DFT results

crystal  symmetry  theory  effective hole mass 11° away from the [101] direction [m_0]  effective hole mass 7° away from the [10−1] direction [m_0]  effective mass of holes at 7° to the ac-plane normal [m_0]
KTeS3  P-1  r2SCAN+rVV10  1.4  2.9  12